{"compound": "KTl2NdBr6", "space_group": "R3", "method": "r2SCAN+rVV10", "remark": "4f levels left out", "distance to the convex hull [meV/atom]": 71, "ρ [g cm⁻³]": 4.72, "formation energy with SOC [eV atom⁻¹]": -1.580}